Computed values

InGa₇P₂As₆ [Cmm2, no. 35], neutral In-on-Ga antisite defect (InGa) (site 1 of 5), 32-atom cell, from the pure elements | r2SCAN+D4 | formation energy: 0.27 eV
6R-TaS₂, Pd incorporated on the Ta sublattice (PdTa) (site 1 of 2), 1 in 8 | r2SCAN+D3(BJ) | density of states within about 0.4 eV of the Fermi level: 0.519 states/eV per atom
Ru2PtAl3 [P4/mmm], (101) surface, 11.4 Å film | DFT-r2SCAN | mean distance to the nearest neighbour: 2.512 Å | distance between the film's outermost nuclei: 10.20 Å | shortest distance between two atoms: 2.438 Å
VGaO₂, (11-20) slab, about 8 Å thick (on the ordered crystal's own axes) | DFT-r2SCAN | work function: 3.93 eV
SrPt₄As₆ [C2/c, no. 15], Si incorporated on the As sublattice (SiAs) (site 2 of 3), 1 in 24 | r2SCAN+D3(BJ) | computed gap between filled and empty levels: 0.000 eV
BaFeSi₃ [I4mm, no. 107], neutral Fe vacancy defect (VFe), 25-atom cell | DFT-HSE06 | density of states within about 0.4 eV of the Fermi level: 0.359 states/eV per atom
SrLa₂HfO₆ [R3, no. 146], neutral Sr vacancy defect (VSr), 40-atom cell, from the pure elements | DFT-PBEsol | formation energy: 8.44 eV
Zr₃GeO(110) surface [Cmcm, no. 63], 10.1 Å film | DFT-HSE06 | density of states within about 0.2 eV of the Fermi level: 0.503 states/eV per atom
TiNi₄(110) surface [I4/m, no. 87], 15.9 Å film | DFT-r2SCAN | surface energy: 2.66 J/m²
LaCuZr2N4 [P21/m], Pb substituting for Cu, 1 in 4 | DFT-r2SCAN (remark: doubtful: a label or description may not fit the structure that was computed) | mean distance from the doped site to its 4 nearest neighbours: 2.490 Å
CrPt₇ [Fm-3m, no. 225], Fe incorporated on the Pt sublattice (FePt) (next to 12 Pt), 3.57% Fe | HSE12 | density of states within about 0.4 eV of the Fermi level: 0.491 states/eV per atom | largest spin moment on one atom: 4.046 μB
Mg₂CdSe₃ [Cc, no. 9] | DFT-PBEsol | formation energy: -1.00 eV per atom
Ba₃Ru₂NiO₉ [P-3m1, no. 164], Fe incorporated on the Ru sublattice (FeRu), 1 in 4 | r2SCAN+rVV10 (remark: not the ground state) | substitution energy: -0.05 eV
SrMg₆AlIn [P4mm, no. 99] | WC | formation energy: -0.12 eV per atom
Ba₂SrFe₂SnO₉ [P-3m1, no. 164] | DFT-r2SCAN | density of states within about 0.4 eV of the Fermi level: 0.111 states/eV per atom | spin polarisation near the Fermi level: 61.26 % | shear modulus (Hill average): 95.06 GPa | Young's modulus (Hill average): 238.2 GPa | elastic constant C11: 298.0 GPa | elastic constant C12: 96.45 GPa
MnFe2Al [I4/mmm], In substituting for Mn, 1 in 8 | N12 (remark: doubtful: it includes the strain energy of another functional's geometry) | substitution energy: 1.63 eV
Ca₂Pt₇CuP₃ [I-4m2, no. 119], neutral interstitial H atom (Hᵢ), 26-atom cell, from the pure elements | PET-OMAD-S (machine-learned potential) | formation energy: 0.28 eV
Pb₇S₅Se₂ [P-1, no. 2] | HISS+SOC | computed widest gap near the Fermi level: 0.443 eV | computed gap between filled and empty levels: 0.443 eV
Ba₃Mg₄Zn₄ [I-42m, no. 121], neutral Mg-on-Zn antisite defect (MgZn), 33-atom cell, from the pure elements | MS0 (remark: doubtful: it includes the strain energy of another functional's geometry) | formation energy: 0.35 eV
BiTlF₆ [R-3, no. 148] | DD-RSH-CAM | computed widest gap near the Fermi level: 5.866 eV | computed gap between filled and empty levels: 5.866 eV
Ti₅In₄, (110) slab, about 7 Å thick, with Pb for the outermost In | DFT-r2SCAN | work function: 4.23 eV
CaLaAgTe₃(010) surface [P2₁/m, no. 11], 4.3 Å film | vdW-DF-cx | electron affinity: 3.70 eV
Rb₂MgCl₂Br₂(100) surface [I4/mmm, no. 139], 12.5 Å film | PBEsol+D3(BJ) | ionization potential: 5.62 eV
W₂SnS₄Se₂ [Cm, no. 8], nanosheet, 1 layer | HSE06@PBE | computed smallest direct gap: 1.005 eV
Sr₃CaZn₂ [P4mm, no. 99] | DFT-PBEsol | elastic constant C33: 32.29 GPa | elastic constant C44: 14.82 GPa | Poisson's ratio (Hill average): 0.221 | longitudinal speed of sound in a polycrystal: 3.394 km/s | transverse speed of sound in a polycrystal: 2.031 km/s | elastic Debye temperature: 207.2 K
SrMnZrN3 [P21/m], (110) surface, 9.0 Å film | DFT-r2SCAN | net magnetic moment: 0.39 μB per atom
CdSn5Te6 [C2/m], Bi substituting for Sn (site 1 of 3), 1 in 15 | OFR2 (remark: doubtful: it includes the strain energy of another functional's geometry) | substitution energy: 0.34 eV
CuZn2WO6 [P1], neutral O vacancy (site 5 of 6), 30-atom cell | r2SCAN+rVV10 | net spin moment of the cell: 1 μB | largest spin moment on one atom: 0.596 μB
Li2SeI6 [R-3], sheet, 2 layers | rVV10 | computed smallest direct gap: 1.415 eV
BaPdInSn₂, (100) slab, about 10 Å thick (on the ordered crystal's own axes) | DFT-HSE06 | density of states within about 0.2 eV of the Fermi level: 0.451 states/eV per atom
Sc₃PdAl₃Si₂ [P31m, no. 157], Sn incorporated on the Si sublattice (SnSi), 1 in 6 | DFT-PBEsol (remark: doubtful: the average over energy may be far from the value at the Fermi level itself, and can even change the other way) | density of states within about 0.4 eV of the Fermi level: 0.441 states/eV per atom
NiAu5Cu6 [Cmmm], (010) surface, 11.7 Å film | DFT-r2SCAN (remark: doubtful) | density of states within about 0.2 eV of the Fermi level: 0.271 states/eV per atom